{"formula": "TaTi3Si2Ge2", "sg": "Pmmm, orthorhombic", "xc": "r2SCAN+rVV10", "remark": "doubtful: it includes the strain energy of another functional's geometry", "ΔEf [eV atom⁻¹]": -0.4}
{"formula": "YNbO4", "sg": "P21", "xc": "r2SCAN", "remark": "doubtful: it includes the strain energy of another functional's geometry", "ΔEf [eV atom⁻¹]": -3.4}
{"formula": "NaLi2F3", "sg": "I4/mmm", "xc": "PBEsol", "remark": "doubtful: it includes the strain energy of another functional's geometry", "ΔEf [eV atom⁻¹]": -2.8}
{"formula": "Au-Sc-Ag compound AuScAg2", "sg": "Fm-3m, cubic", "xc": "PBE", "ΔEf [eV atom⁻¹]": -0.3}
{"formula": "Al6N3PAs2", "sg": "Cm, monoclinic", "xc": "revPBE+D3(BJ)", "ΔEf [eV atom⁻¹]": -0.7}
{"formula": "Bi3As5O12", "sg": "P1", "xc": "PBE+D3(BJ)", "ΔEf [eV atom⁻¹]": -1.2}
{"formula": "P4NI", "sg": "P3m1, trigonal", "xc": "LDA", "ΔEf [eV atom⁻¹]": 0.2}
{"formula": "W3NbS5Se3", "sg": "P3m1, trigonal", "xc": "rev-vdW-DF2", "ΔEf [eV atom⁻¹]": -0.9}
{"formula": "magnesium ruthenium antimonide MgRuSb2", "sg": "R3m, rhombohedral", "xc": "LDA", "ΔEf [eV atom⁻¹]": 0.4}
{"formula": "TiSi3O8", "sg": "C2/m", "xc": "PBEsol", "remark": "doubtful: it includes the strain energy of another functional's geometry", "ΔEf [eV atom⁻¹]": -2.8}
{"formula": "Ni-Pd compound Ni3Pd", "sg": "Fm-3m, cubic", "xc": "PW91", "remark": "doubtful: it includes the strain energy of another functional's geometry", "ΔEf [eV atom⁻¹]": 0.1}
{"formula": "Co-Mn compound CoMn", "sg": "Pm-3m, cubic", "xc": "PET-OMat-S (machine-learned potential)", "ΔEf [eV atom⁻¹]": -0.1}
{"formula": "Zr3Si3N8", "sg": "R3, rhombohedral", "xc": "revPBE", "remark": "doubtful: it includes the strain energy of another functional's geometry", "ΔEf [eV atom⁻¹]": -0.9}
{"formula": "cesium rubidium vanadium oxide Cs2RbVO3", "sg": "P2_1/c, monoclinic", "xc": "PBE+U", "ΔEf [eV atom⁻¹]": -1.8}
{"formula": "cubic perovskite AlBiO3", "sg": "Pm-3m", "xc": "PBEsol", "ΔEf [eV atom⁻¹]": -2.1}
{"formula": "zinc tin nitride ZnSnN2", "sg": "R3m, rhombohedral", "xc": "PET-MAD-S 1.6 (machine-learned potential)", "ΔEf [eV atom⁻¹]": 0.0}